First-principles data

Task: estimate the r²SCAN+D3 result for 1T-platinum disulfide (#164) (remark: the highest of several in any direction).
Answer: LO phonon frequency at Γ 329 cm⁻¹

Q: What does r²SCAN+D3 give for B1 silver fluoride (remark: the same as its TO mode, since it is a metal in this method)?
A: The LO phonon frequency at Γ is 202 cm⁻¹.
In experiments on it, the zone-centre LO phonon is 9.6 THz (NaCl structure).

Task: estimate the PBE+D3 result for alpha-sodium thiophosphate (remark: the highest of several in any direction).
Answer: LO phonon frequency at Γ 550 cm⁻¹

Q: What does BLYP give for tetragonal strontium molybdate (remark: the highest of several in any direction)?
A: The LO phonon frequency at Γ is 867 cm⁻¹.

Q: What does HSEsol give for manganese tungstate (#13) (remark: the highest of several in any direction)?
A: The LO phonon frequency at Γ is 917 cm⁻¹.

Task: estimate the r²SCAN+D3 result for 2H-tin disulfide (remark: the highest of several in any direction).
Answer: LO phonon frequency at Γ 360 cm⁻¹

Q: What does PBE+D3 give for Ag2WO4 (Pnn2) (remark: the highest of several in any direction)?
A: The LO phonon frequency at Γ is 862 cm⁻¹.

Q: What does B3LYP give for 1T-ZrS2 (P-3m1) (remark: it relaxed far from the starting structure; the highest of several in any direction)?
A: The LO phonon frequency at Γ is 342 cm⁻¹.